Calculated properties

| crystal | space group | case | theory | remark | result |
|---|---|---|---|---|---|
| Cr3 O8 Zn2 | C2/m | - | DFT (LDA) | - | electronic density of states near the Fermi level (within about 0.4 eV) 0.493 states/eV per atom; spin polarization around the Fermi energy 100 %; largest on-site spin moment 2.232 μB |
| As1 Dy1 O1 Ru1 (100) | P4/nmm | 4.0 Å slab | DFT-PBEsol | - | avg. NN distance r$_{NN}$ 2.233 angstrom; slab thickness between the outermost nuclei 2.654 angstrom; shortest interatomic distance d$_{min}$ 2.128 angstrom |
| Au1 Bi2 Pd3 Sb6 | R$\bar{3}$ | - | optB88-vdW | - | electronic density of states near the Fermi level (within about 0.4 eV) 0.404 states/eV per atom |
| Pt1 Sr1 Zn1 | Pnma | point defect Pd$_{Pt}$, 1 in every 8 substituted | HSEsol | - | electronic density of states near the Fermi level (within about 0.4 eV) 0.280 states/eV per atom |
| La10ZnAgPb6 | P-31m | - | HISS | - | average volume per atom 32.6 Å³ per atom |
| Co2 In4 Sc3 | P$\bar{6}$ | neutral point defect Co$_{Sc}$, 27 atoms per supercell, pure elements as reference | DFT-HSE06 | doubtful: it includes the strain energy of another functional's geometry | energy of formation 1.55 eV |
| dihafnium nitride (010) | Pnnm | 10.9 Å slab | DFT-r2SCAN | - | E$_{surf}$ 2.67 J/m^2 |
| Au4 Pt1 Y5 (110) | P4/mmm | 7.5 Å slab | DFT-r2SCAN | - | computed band gap 0.00 eV |
| Sc1 Zn2 Zr1 (010) | Cmcm | 9.3 Å slab | DFT-HSE06 | - | work function 3.98 eV |
| Mn1 O6 V2 Zr1 | R3 | neutral point defect Zr$_{Mn}$, 40 atoms per supercell, pure elements as reference | DFT-r2SCAN | - | energy of formation -3.23 eV |
| hcp aluminium | P6$_{3}$/mmc | point defect Au$_{Al}$, 1 in every 36 substituted | DFT-r2SCAN | doubtful | electronic density of states near the Fermi level (within about 0.4 eV) 0.356 states/eV per atom |
| Co3 Fe6 Ni3 Pt4 | Cmmm | - | DFT-r2SCAN | - | electronic density of states near the Fermi level (within about 0.4 eV) 0.592 states/eV per atom; spin polarization around the Fermi energy -59.29 %; largest on-site spin moment 3.219 μB |